Computed values

crystal; case; functional; remark; C_Q (e²qQ/h) of ¹⁷O [MHz]
non-crystalline InGaZnO4 formed by cooling at 270 kelvin per picosecond; "O atom (bonded to 1 In and 2 Ga; 3.44 Å from the defect) at an O vacancy holding one H (charge +1; as H on metal; the missing O was bonded to 1 Ga and 3 Zn; nearest metals Ga at 1.8 Å, Zn at 2.1 Å, Zn at 2.3 Å, Zn at 2.8 Å and Zn at 2.9 Å)"; HSE06 on r2SCAN geometries; "such values missed their lab check; a learned potential made the glass"; 4.62